Simulation summary

Crystal; Space group; Method; Calculated smallest valence-to-conduction band gap at the same k-point [eV]
triclinic SnGe7Si4; #1; N12-SX; 1.079